DFT results

| Formula | Case | Theory | Remark | Shortest Mn-O distance from the solute [Å] | Shortest Mn-Cu distance from the solute [Å] | Bader charge of the Mn solute [e] | Hirshfeld magnetic moment of the Mn solute [μB] | Voronoi volume of the Mn solute [Å³] |
|---|---|---|---|---|---|---|---|---|
| Mn at the Cu(111)/α-quartz SiO2(0001) coincidence interface with O-terminated SiO2 | ground-state solute site, one solute per 0.66 nm² of interface, lattice-matched at 4:1 surface cells with a 0° twist, SiO2 strained by 2.8% and 2.8% | r²SCAN | an idealized interface, with no sites tried inside the SiO2 | 1.87 | 2.53 | 1.32 | 4.11 | 13.5 |